Q: What does RPBE give for ErAsTe(1 0 1) in Pnma, No. 62 (remark: on (101), next to Er)?
A: The activation barrier E$_{a}$ for CO$_{2}$(ads) dissociation calculated with the RPBE functional is 0.89 eV, the DFT-RPBE CO$_{2}$ dissociation barrier starting from the gas-phase molecule is 0.722 eV, the RPBE energy of CO$_{2}$ fragments coadsorbed on neighboring sites is 0.00 eV and the E$_{TS}$ for CO$_{2}$ dissociation in RPBE is 0.72 eV.

Task: estimate the RPBE result for Lu$_{2}$CoGa$_{3}$(01-11) in P-3m1, No. 164 (remark: on (01−11), C next to Co and Lu, O to Lu).
Answer: activation barrier E$_{a}$ for CO$_{2}$(ads) dissociation calculated with the RPBE functional 0.60 eV